Simulation summary

An In atom (bonded to 4 O; to 5 O without the defect; 3.76 Å from the defect) at an O vacancy (charge +2; the missing O was bonded to 1 In, 1 Ga and 1 Zn; nearest metals In at 2.2 Å, Zn at 2.2 Å, Ga at 2.8 Å, Zn at 3.1 Å and In at 3.5 Å) in low-density amorphous InGaZnO₄ (5.24 g/cm³) was studied in DFT (r2SCAN) (remark: not checked against measurements; a learned potential made the glass; includes a lasting rearrangement of the glass; without the cell's charged background, about 0.2 eV higher per unit of positive charge; with the core hole its sign may differ), where its In 1s BE shift (initial state only) vs. mean In BE of the defect-free film equals 0.19 eV and its In 1s BE shift (initial state only, same atom, defective minus pristine) equals 0.16 eV.